## Cs2Cu2SnS4 (space group C222)
HSEsol results
enthalpy of formation: -0.80 eV/atom

## MoP2 (space group Cmc21)
DFT (r2SCAN) results
enthalpy of formation: -0.56 eV/atom

## Ni2CuZn (space group P4/mmm)
DFT (r2SCAN) results
enthalpy of formation: -0.09 eV/atom

## Mg5BeN4 (space group Pm)
DFT (r2SCAN) results
enthalpy of formation: -0.88 eV/atom